We ran r2SCAN on a neutral gold-site vacancy in TaFe₄Au [No. 216] (24-atom simulation cell) and found that its density of states within about 0.4 eV of the Fermi level is 0.723 states/eV per atom, its spin polarisation near the Fermi level is -39.66 %, its net spin moment of the cell is 34.95 μB and its largest spin moment on one atom is 2.581 μB.
We ran HSE06 on the neutral carbon self-interstitial in W₄C₃ [No. 166] (28-atom simulation cell) and found that its density of states within about 0.4 eV of the Fermi level is 0.364 states/eV per atom.
We ran r2SCAN+rVV10 on Mg substituting for Hf (15-fold site) in Hf5Si3 [P63/mcm] (1 in 20) and found that its density of states within about 0.4 eV of the Fermi level is 0.444 states/eV per atom.
We ran PBEsol on V₄N₂PAs [No. 187] and found that its density of states within about 0.4 eV of the Fermi level is 0.701 states/eV per atom.
When oxygen-site sulfur in Ra₂ScPtO₆ [No. 225] (1-in-24 replacement) is calculated with HSE06 (remark: doubtful: the cell isn't fully relaxed), the density of states within about 0.4 eV of the Fermi level is 0.370 states/eV per atom.
When phosphorus-site arsenic in Nb₅Ni₄P₄ [No. 2] (1-in-8 replacement) is calculated with HSE06, the density of states within about 0.4 eV of the Fermi level is 0.302 states/eV per atom.
We ran r2SCAN+rVV10 on silicon-site germanium in Ta₅AlSi₂ [No. 140] (25% Ge doping) and found that its density of states within about 0.4 eV of the Fermi level is 0.260 states/eV per atom.
We ran rev-vdW-DF2 on As substituting for Te (site 3 of 3) in Hf2Nb2S5Te3 [Pm] (1 in 6) and found that its density of states within about 0.4 eV of the Fermi level is 0.450 states/eV per atom.
We ran optPBE-vdW on a neutral Ga-on-Al antisite in Zr2Pd2Cu2GaAl [P-4m2] (32-atom cell) and found that its density of states within about 0.4 eV of the Fermi level is 0.416 states/eV per atom.
We ran HSE06 on platinum-site gallium (site 3 of 5) in Pt₇Cu₅ [No. 5] (1-in-21 replacement) and found that its density of states within about 0.4 eV of the Fermi level is 0.525 states/eV per atom.
We ran PBEsol on silver-site copper in Pd₅Au₂Ag [No. 55] (1-in-4 replacement) and found that its density of states within about 0.4 eV of the Fermi level is 1.122 states/eV per atom.
When Y₈RuIrSe₆ [No. 71] is calculated with r2SCAN, the density of states within about 0.4 eV of the Fermi level is 0.566 states/eV per atom and the energy of mixing from Y4IrSe3 and Y4RuSe3 in the Cmmm structure is 2.784 meV/atom.
When a neutral iridium-site vacancy (next to 10 Ir and 2 Zn) in Ir₇Zn [No. 225] (32-atom simulation cell) is calculated with r2SCAN, the density of states within about 0.4 eV of the Fermi level is 0.786 states/eV per atom.
When Zr₂VMnGe₂ [No. 115] is calculated with r2SCAN (remark: doubtful), the density of states within about 0.4 eV of the Fermi level is 0.481 states/eV per atom, the spin polarisation near the Fermi level is -1.56 % and the largest spin moment on one atom is 3.356 μB.
We ran r2SCAN+rVV10 on tin-site antimony (next to 6 S) in NbSnS₃Se [No. 156] (1-in-6 replacement) and found that its density of states within about 0.4 eV of the Fermi level is 0.394 states/eV per atom.
We ran OFR2 on Ti substituting for W in WB2 [R-3m] (7.14% Ti) and found that its density of states within about 0.4 eV of the Fermi level is 0.281 states/eV per atom.
When Hf substituting for Sc in Sc2Ru3Ni [R-3m] (1 in 8) is calculated with HSE12s, the density of states within about 0.4 eV of the Fermi level is 0.472 states/eV per atom.
We ran LDA on carbon-site germanium (4-fold site) in Zr₂Al₂Si₂C₅ [No. 166] (1-in-15 replacement) and found that its density of states within about 0.4 eV of the Fermi level is 0.199 states/eV per atom.
When Pb substituting for Bi in YZrBi [I4/mmm] (1 in 10) is calculated with HSE06, the density of states within about 0.4 eV of the Fermi level is 0.826 states/eV per atom.
We ran r2SCAN+SOC on Hg substituting for Zn (site 2 of 2) in La4Zn3Si5 [P-6m2] (1 in 9) and found that its density of states within about 0.4 eV of the Fermi level is 0.430 states/eV per atom.
We ran PBEsol on magnesium-site silver in MgLaCuGa [No. 216] (1-in-8 replacement) and found that its density of states within about 0.4 eV of the Fermi level is 0.427 states/eV per atom.
We ran MS0 on Ge substituting for Sn (site 4 of 4) in SrMg2Sn4 [P-1] (1 in 16) and found that its density of states within about 0.4 eV of the Fermi level is 0.387 states/eV per atom.
When a neutral yttrium-site vacancy (next to 4 Cu, 3 Ga and 1 Zn) in Y₄Cu₂ZnGa [No. 166] (32-atom simulation cell) is calculated with HSE06, the density of states within about 0.4 eV of the Fermi level is 0.578 states/eV per atom.
We ran PBEsol on Hg substituting for Au (next to 2 Au, 3 In and 4 Sb) in Au4In3Sb [Pmm2] (6.25% Hg) and found that its density of states within about 0.4 eV of the Fermi level is 0.333 states/eV per atom.